DFT results

crystal	symmetry	case	method	result
CrBr₃ (chromium tribromide)	R3̄	free-standing 2D crystal, 1 monolayer	r2SCAN+rVV10	cleaving energy 0.21 J/m2
CsCl-type nickel monoaluminide(110)	-	6.1 Å thick	SevenNet-l3i5 (machine-learned potential)	γ_surf 1.52 J/m2
intermetallic Cu₄Zn(110)	I4/m	12.3 Å thick	RPBE	WF 4.12 eV
NbSnS₂Se₂	Cm	free-standing 2D crystal, 2-layer	PBE+D3(BJ)	cleaving energy 0.46 J/m2
monoclinic GaAlO₃	-	neutral point defect V_O (next to 1 Al and 3 Ga), supercell size: 30 atoms, reference: pure elements	r2SCAN+D3(BJ)	defect formation enthalpy ΔH_f 6.48 eV
GaS (gallium(II) sulfide)	P6̄m2	free-standing 2D crystal, 4-layer	PBE+D3(BJ)	cleaving energy 0.29 J/m2
ordered Al₀.₅Ga₀.₅P₀.₂₅As₀.₇₅	Pm	neutral point defect V_Al (next to 4 As), 32-atom host supercell	DFT-PBEsol	average outward displacement of the defect's nearest neighbors -0.230 angstrom; maximum atomic displacement in the host lattice 0.241 angstrom
B₆AsP₂Sb₃	P31m	-	SevenNet-l3i5 (machine-learned potential)	ΔE_f 0.13 eV/atom